| Formula | Symmetry | System | Functional | Work function [eV] |
|---|---|---|---|---|
| cubic ZnMn(110) surface | No. 221 | 6.2 Å thick | GGA-PBE | 4.43 |
| tetragonal Ni2B(101) surface | No. 140 | 8.0 Å thick | vdW-DF-cx | 5.01 |
| CsCl-type GaIr(110) surface | - | 10.8 Å thick | GGA-PBE | 4.94 |
| orthorhombic ordered Ta0.25Nb0.75N(100) surface | No. 44 | 4.4 Å thick | r2SCAN meta-GGA | 4.08 |